First-principles data

- 6-atom iridium nucleus on clean TiN(111) (Ti-terminated), lowest-energy structure found, unreacted with the surface: r2SCAN+rVV10 (remark: this method missed its lab check; a larger cell may hold a lower, longer shape; the program warned about an electronic state; the slab's magnetism may be an artefact) cluster binding energy per atom vs. separated adatoms on the surface (positive = bound) 0.14 eV, E_(N−1) + E1 − EN (adsorbed clusters and isolated adatom) -0.07 eV
- 4-atom Rh cluster on CH3-terminated Si(111), with one CH3 per top-layer Si atom, lowest-energy structure found, unreacted with the surface: HSE06+D3(BJ)//r2SCAN+rVV10 (remark: the same calculation in r2SCAN+rVV10 missed its lab check; may include a change of the surface itself; an atom lies within the surface; includes the cost of raising sunken adatoms to the surface; rests on an intact structure that is metastable against reacting with the surface) cluster binding energy per atom vs. separated adatoms on the surface (positive = bound) -2.10 eV
- Co_6 supported on α-cristobalite SiO2(101) with Si-CH3 groups at a coverage of 4.9 nm⁻², lowest-energy structure found, unreacted with the surface: PBEsol (remark: the same calculation in r2SCAN+rVV10 missed its lab check; rests on an intact structure that is metastable against reacting with the surface) cluster binding energy per atom vs. separated adatoms on the surface (positive = bound) 2.92 eV, excess energy per atom relative to the bulk metal 2.44 eV, average binding energy per atom of the supported cluster, free-atom reference (positive = bound) 3.38 eV, splitting energy into 4-atom + 2-atom adsorbed clusters 4.90 eV, splitting energy into 3-atom + 3-atom adsorbed clusters 5.25 eV